MgAg3 [P63/mmc], on the lattice of PdAg3
functional: HSE06
calculated band gap Eg: 0.00 eV